Calculated properties

Formula & Space group & Functional & min. optical phonon freq. at Γ (imag. as negative) [1/cm] \\
\hline
titanium ditelluride & P6₃mc & optPBE-vdW & 17.92 \\